Calculated properties

Crystal & Case & Theory & Remark & Transition-state energy relative to that on the clean surface, both referenced to the gas phase [eV] \\
\hline
reaction Ir(cyclo[CCH2CH2CHCHCH2CH2CH])(MeCp)* → Ir(MeCp)* + cyclo[CCH2CH2CHCHCH2CH2CH]* on Ir(111) precovered with 3.7 N per nm² & slab area 1.61 × 10⁻¹⁴ cm² per cell & r2SCAN+rVV10//rev-vdW-DF2 & the same calculation in rev-vdW-DF2 missed its lab check on clean surfaces' barriers; DFT didn't follow the whole path; the clean surface's cell may differ in width; the clean surface's value is doubtful & 0.93 \\